DFT results

Q: What does MACE-MPA-0 (machine-learned potential) give for wurtzite AlN (P63mc) (-0.5% biaxial strain in the (10-10) plane)?
A: The strain-induced change in total energy is 0.559 meV per atom and the half-trace of the in-plane stress tensor (compression negative) is -1.663 GPa.

Task: estimate the r²SCAN result for Sr2HfPbO6 (Fm-3m, cubic).
Answer: cell volume per atom 14 A^3/atom

Q: What does GGA-PBE give for ε-FeSi (P2_13, cubic) (+0.8% [001] uniaxial strain)?
A: The cell volume per atom is 11 A^3/atom.

Task: estimate the GGA-PBE result for PbWO4 (I4_1/amd, tetragonal).
Answer: enthalpy of formation -1.9 eV per atom
Measurements on PbWO4 (I41/a) find a formation enthalpy of -1121 kJ/mol (298 K).